DFT results

crystal & symmetry & method & mean distance from the Cr site to its 8 nearest neighbours [Å] \\
\hline
V$_{8}$CrMo & #12 & r2SCAN meta-GGA & 2.564 \\